Computed values

Task: estimate the r2SCAN+rVV10 result for CuOF₂ (C2/m).
Answer: bulk over shear modulus 2.12, longitudinal sound speed 3.49 km/s, transverse sound speed 1.88 km/s, mean sound speed 2.10 km/s, Debye temperature 269 K and minimum lattice thermal conductivity 0.75 W/(m K)

Q: What does DFT (r2SCAN) give for CaBi₆V₄O₂₀ (P1̄)?
A: The bulk over shear modulus is 1.65, the longitudinal sound speed is 3.74 km/s, the transverse sound speed is 2.16 km/s, the mean sound speed is 2.40 km/s, the Debye temperature is 292 K and the minimum lattice thermal conductivity is 0.75 W/(m K).